Computed values

Calculations on GeVMoO6 (Pc) with r2SCAN+U yield a net magnetization of 0.0 μB/atom. With r2SCAN meta-GGA, we obtain for Zr3CoAs2 (Pnma) a net magnetization of 0.0 μB/atom. With r2SCAN+rVV10, we obtain for C18H12CoN2S2 (P21/c) a net magnetization of 0.0 μB/atom. With r2SCAN+U+rVV10, we obtain for MnSb2F8 (C2/m) a net magnetization of 0.0 μB/atom. Calculations on KPuTeCl2 (Cmcm) with r2SCAN+rVV10 yield a net magnetization of 1.0 μB/atom. With r2SCAN meta-GGA, we obtain for Pu5S6 (C2/m) a net magnetization of 2.5 μB/atom. Calculations on RbSr2PuO5 (Immm) with r2SCAN+U yield a net magnetization of 0.0 μB/atom. With r2SCAN+rVV10, we obtain for Y3In3UTe8 (R-3m) a net magnetization of 0.0 μB/atom. Calculations on MnZrTe4 (P2/m) with r2SCAN+rVV10 yield a net magnetization of 0.5 μB/atom. With r2SCAN+rVV10, we obtain for TlNpSnBr6 (P-31c) a net magnetization of 0.4 μB/atom. With r2SCAN+U, we obtain for KCoP3O9 (P-6c2) a net magnetization of 0.0 μB/atom. Calculations on K3Zn2PdF9 (P-3m1) with r2SCAN meta-GGA yield a net magnetization of 0.0 μB/atom.